Simulation summary

crystal  symmetry  system  method  remark  result
CaScAl<sub>6</sub>  No. 123  -  GGA-PBEsol  -  density of states within about 0.2 eV of the Fermi level 0.349 states/eV per atom
Ba<sub>3</sub>Al<sub>2</sub>In<sub>4</sub>  No. 12  at the lattice parameters of Sr<sub>3</sub>Al<sub>2</sub>In<sub>4</sub>  HSEsol  -  density of states within about 0.2 eV of the Fermi level 0.346 states/eV per atom
MnRh<sub>5</sub>Au<sub>2</sub>  No. 139  -  r²SCAN  not the ground state  density of states within about 0.2 eV of the Fermi level 1.085 states/eV per atom; spin polarisation near the Fermi level 42.23 %; largest spin moment on one atom 3.691 μB
Ba<sub>3</sub>SrMg<sub>4</sub>  No. 123  -1.5% [001] uniaxial strain  r²SCAN  -  density of states within about 0.2 eV of the Fermi level 0.815 states/eV per atom; uniaxial stress, positive in tension -0.292 GPa